Computed values

Crystal; Symmetry; Functional; Remark; Formation energy referenced to the R-3m phases of Rb2K2BeAs2 and Rb2K2BeP2 [meV per atom]
Rb2K2BeAsP; R3m; SCAN; doubtful: it includes the strain energy of another functional's geometry; 0.450